Calculated properties

1T-TiSSe, 2D form, 1 ML / DFT-r2SCAN (remark: doubtful: it includes the strain energy of another functional's geometry) / formation energy: -1.4 eV per atom
trigonal TiHf₂Se₄Te₂ (P3m1), substitutional Br impurity at the Te site (BrTe) (next to 3 Hf), 25% Br doping / DFT-PBEsol (remark: doubtful) / density of states within about 0.4 eV of the Fermi level: 0.312 states/eV per atom